First-principles data

Within r2SCAN+rVV10, a surface O atom (bonded to H and 2 Sn; level with the adsorbate-free surface's top heavy atom) beside reacted HCOOH (split into CHO2 (on Sn) and H (on O)) on bare r-SnO2(110) (rutile phase) (adsorbate coverage of 0.78 per nm²) (remark: other products may be lower) is found to have a bond length O-H of 0.96 Å, a shortest bond length O-Sn of 2.12 Å and a longest bond length O-Sn of 2.13 Å.
Within r2SCAN+rVV10, a surface O atom (bonded to H and Zn, and to Si of the adsorbate; donating an H bond to O; 0.6 Å above the adsorbate-free surface's top heavy atom) beside intact adsorbed trisilylamine on hydroxylated wurtzite ZnO(0001) (5.6 bridging OH/nm²) (adsorbate coverage of 0.92 per nm²) (remark: the slab has an unscreened polarization field; at best metastable, as a reacted form is lower; a bond of the surface opens) is found to have a bond length O-H of 1.00 Å, a bond length O-Zn of 2.01 Å, a bond length O-Si (to the adsorbate) of 1.75 Å and a hydrogen-bond length from H to its acceptor (donated to O) of 1.63 Å.
Within r2SCAN+rVV10, a surface O atom (bonded to H and Zr, and to Al of the adsorbate; 0.9 Å above the adsorbate-free surface's top heavy atom) beside intact adsorbed AlEt3 on monoclinic ZrO2(-111) hydroxylated to 4.5 bridged OH groups/nm² (adsorbate coverage of 0.75 per nm²) (remark: a bond of the surface opens) is found to have a bond length O-H of 0.96 Å, a bond length O-Zr of 2.18 Å and a bond length O-Al (to the adsorbate) of 1.87 Å.
An O atom (bonded to H and C) of intact adsorbed acetic acid on adsorbate-free Pd (111) facet (adsorbate coverage of 0.95 per nm²) was studied in r2SCAN+rVV10, where its bond length O-H equals 1.00 Å, its bond length O-C equals 1.31 Å and its height above the adsorbate-free surface's top heavy atom equals 2.9 Å.
An O atom (in C8H19O3Ti; bonded to H and Ti, and to Ti of the surface; donating an H bond to O) of the adsorbed product of the step O-Ti(OtBu)3* + H2O → O-Ti(OH)(OtBu)2* + tBuOH (earlier: Ti(OtBu)4 binds at O-H and loses OtBu as tBuOH) on surface-hydroxylated anatase TiO2(001) (4.7 OH_t/nm²) (adsorbate coverage of 0.78 per nm²) was studied in r2SCAN+rVV10 (remark: the real surface's full reconstruction is left out; the product may have lower forms), where its bond length O-H equals 0.97 Å, its bond length O-Ti equals 2.12 Å, its bond length O-Ti (to the surface) equals 2.01 Å, its hydrogen-bond length from H to its acceptor (donated to O) equals 2.20 Å and its height above the adsorbate-free surface's top heavy atom equals -1.1 Å.
O on Se's site next to interstitial H in 2H-WSe2 (space group P63/mmc) (2H polytype, at the measured lattice, charge +1, C3v symmetry) was studied in HSE06, where its bond length O-H (at the defect) equals 0.968 Å.
Within r2SCAN+rVV10, an O atom (bonded to H and C, and to Hf of the surface; donating an H bond to O) of intact adsorbed EtOH on bare a-HfO2 (adsorbate coverage of 0.84 per nm²) (remark: one small patch, and a learned potential made the glass; at best metastable, as a reacted form is lower) is found to have a bond length O-H of 1.08 Å, a bond length O-C of 1.45 Å, a bond length O-Hf (to the surface) of 2.14 Å, a hydrogen-bond length from H to its acceptor (donated to O) of 1.38 Å and a height above the adsorbate-free surface's top heavy atom of 0.1 Å.
Within r2SCAN+rVV10, a surface O atom (bonded to H and In, and to Al of the adsorbate; 0.3 Å above the adsorbate-free surface's top heavy atom) beside the adsorbed product of the step O-AlEt2* + H2O → O-AlEt(OH)* + C2H6 (earlier: AlEt3 monomer binds at O-H and loses Et as C2H6) on amorphous InGaZnO4 with 6.9 OH groups/nm² (adsorbate coverage of 0.86 per nm²) (remark: one small patch, and a learned potential made the glass; the surface is metastable, as it has a lower form; the product may have lower forms) is found to have a bond length O-H of 0.96 Å, a bond length O-In of 2.18 Å and a bond length O-Al (to the adsorbate) of 1.83 Å.
Within r2SCAN+rVV10, a surface O atom (bonded to H and Si, and to In of the adsorbate; donating an H bond to N; 1.0 Å below the adsorbate-free surface's top heavy atom) beside intact adsorbed InMe3 on amorphous Si2N2O slab with 1.7 NH2/nm², 3.4 OH/nm² and 3.4 NH/nm² on its surface (adsorbate coverage of 0.85 per nm²) (remark: one small patch, and a learned potential made the glass; the surface is metastable, as it has a lower form) is found to have a bond length O-H of 0.98 Å, a bond length O-Si of 1.66 Å, a bond length O-In (to the adsorbate) of 2.37 Å and a hydrogen-bond length from H to its acceptor (donated to N) of 2.10 Å.
Within r2SCAN+rVV10, a surface O atom (bonded to H and Al, and to Si of the adsorbate; donating an H bond to Cl; 0.2 Å above the adsorbate-free surface's top heavy atom) beside reacted SiH2Cl2 (split into ClH2Si (on O) and Cl (on Al)) on hydroxylated α-Al2O3(1-102) surface with 4.1 terminal and 4.1 bridging OH groups per nm² (adsorbate coverage of 0.82 per nm²) (remark: other products may be lower) is found to have a bond length O-H of 1.04 Å, a bond length O-Al of 1.93 Å, a bond length O-Si (to the adsorbate) of 1.65 Å and a hydrogen-bond length from H to its acceptor (donated to Cl) of 1.77 Å.
An O atom (in OH; bonded to H, and to In of the surface) of the adsorbed product of the step H2O → OH* + H* (H2O dissociates at a bond to H) on bare (110) face of InP (adsorbate coverage of 0.68 per nm²) was studied in r2SCAN+rVV10 (remark: the product may have lower forms), where its bond length O-H equals 0.96 Å, its bond length O-In (to the surface) equals 2.01 Å and its height above the adsorbate-free surface's top heavy atom equals 1.5 Å.
An O atom (bonded to H and C, and to Ga of the surface; donating 2 H bonds to O) of intact adsorbed MeOH on (010) β-Ga2O3 hydroxylated to 5.8 bridging and 5.8 terminal OH/nm² (adsorbate coverage of 0.73 per nm²) was studied in r2SCAN+rVV10, where its bond length O-H equals 0.98 Å, its bond length O-C equals 1.44 Å, its bond length O-Ga (to the surface) equals 2.13 Å, its shortest hydrogen-bond length from H to its acceptor (donated to O) equals 2.12 Å and its height above the adsorbate-free surface's top heavy atom equals -0.2 Å.
A surface O atom (bonded to H and Si, and to Co of the adsorbate; level with the adsorbate-free surface's top heavy atom) beside the adsorbed product of the step O-H* + Co(iPr-amd)2 → O-Co(iPr-amd)* + HiPr-amd (iPr-amd = N,N'-diisopropylacetamidinato) on hydroxylated α-cristobalite SiO2(101) (single silanols, 4.9 OH/nm²) (adsorbate coverage of 0.61 per nm²) was studied in r2SCAN+rVV10 (remark: the product may have lower forms), where its bond length O-H equals 0.97 Å, its bond length O-Si equals 1.66 Å and its bond length O-Co (to the adsorbate) equals 2.19 Å.